We ran r2SCAN meta-GGA on the (100) surface of Cd3SiO5 [P4/nmm] and found that its surface energy is 1.05 J/m2.

We ran r2SCAN+rVV10 on a (12-1) slab of AuInI4 [P21/m] (remark: perhaps lowered by a distortion) and found that its surface energy is 0.17 J/m2.